First-principles data

| Crystal | Space group | Theory | Formation energy [eV per atom] |
|---|---|---|---|
| monoclinic Sn6Se3S2 | C2/m | PBEsol | -0.34 |